First-principles data

At the r2SCAN on r2SCAN+rVV10 geometries level, a surface Al atom (bonded to 6 O; 0.7 Å below the adsorbate-free surface's top heavy atom) beside reacted SiH3Cl (split into SiH3 (on O) and Cl (on Al)) on bare α-Al2O3 (0001) substrate (at a coverage of 0.73/nm²) (remark: other products may be lower) shows a net Bader charge of the aluminum atom in the ground state of 2.49 e and a Q_Bader of Al (final state, incl. core-hole charge) of 2.93 e.
At the r2SCAN on r2SCAN+rVV10 geometries level, an Al atom (bonded to 3 C, and to N of the surface) of intact adsorbed AlMe3 on clean β-Si3N4(0001) surface (at a coverage of 0.67/nm²) (remark: the surface is metastable, as it has a lower form; at best metastable, as a reacted form is lower) shows a net Bader charge of the aluminum atom in the ground state of 2.33 e, a Q_Bader of Al (final state, incl. core-hole charge) of 2.34 e and an extra electrons in the adsorbate's Bader volumes with the core hole relative to the ground state (overestimate of charge transfer) of 0.41.
At the r2SCAN (VASP) level, Al on Si's site at the extrinsic stacking fault on (111) in Si (Fd-3m) (charge 0, with its carrier, as in a heavily doped crystal) shows a Bader charge of Al at the site nearest the fault plane of 1.9 e, a d_min(Al–Si) at the site closest to the fault plane of 2.407 angstrom, an off-site shift Δr(Al) at the site closest to the fault of 0.00 angstrom, a QTAIM charge of Al at a site remote from the fault of 1.9 e, a distance from Al to its nearest Si neighbor in the bulk-like region far from the fault of 2.412 angstrom and an off-center displacement of Al far from the fault of 0.01 angstrom.
According to r2SCAN on r2SCAN+rVV10 geometries, a surface Al atom (bonded to 3 N, and to C of the adsorbate; level with the adsorbate-free surface's top heavy atom) beside intact adsorbed AlMe2Cl on bare, unpassivated (10-10) AlN (at a coverage of 1.08/nm²) (remark: at best metastable, as a reacted form is lower) has a net Bader charge of the aluminum atom in the ground state of 2.40 e and a Q_Bader of Al (final state, incl. core-hole charge) of 2.61 e.
According to r2SCAN on r2SCAN+rVV10 geometries, a surface Al atom (bonded to 6 Ru and 3 Al, and to 2 C of the adsorbate; 0.3 Å below the adsorbate-free surface's top heavy atom) beside reacted thiophene (rearranged) on bare, unpassivated (110) RuAl (at a coverage of 1.00/nm²) (remark: other products may be lower) has a net Bader charge of the aluminum atom in the ground state of 2.12 e and a Q_Bader of Al (final state, incl. core-hole charge) of 1.04 e.
According to DFT-r2SCAN, an extra Al atom in amorphous ZnSnO3 (charge +3, mean over cells) (remark: a learned potential made the glass) has a Bader charge of aluminum (Al) at the saddle point of the diffusion hop of 2.57 e, a total magnetic moment at the transition state of migration of 0 μ_B, a first-neighbor distance of Al at the saddle point for migration of 1.79 angstrom and a distortion energy of the amorphous matrix at the saddle point for migration of 6.46 eV.
At the DFT-r2SCAN level, Al migration by the vacancy mechanism in TiN (Fm-3m) (on Ti's site, paired with a vacancy of Ti) shows an aluminum Bader net charge in the minimum-energy state of 2.54 e, a magnetic moment of Al in the lowest-energy state of 0.0 μ_B, a relaxation volume in the lowest-energy state of -4.9 Å³ and a nearest aluminum-nitrogen separation in the lowest-energy state of 1.97 angstrom.